First-principles data

compound, case, functional, remark, reaction energy (each species adsorbed separately) [eV]
reaction Ru(dmpd)2* + O* → Ru(CH3C(CH2)CHC(CH2)CH2)(dmpd)* + OH* on Ru(10-15), "dmpd: 2,4-dimethylpentadienyl", r2SCAN+rVV10//rev-vdW-DF2, this method puts whole depositions too far uphill, -1.28
the reaction Zn(C2H5)2* → Zn(C2H5)* + C2H5* on Mo(110), -, optB88-vdW//rev-vdW-DF2, this method puts whole depositions too far uphill, -0.76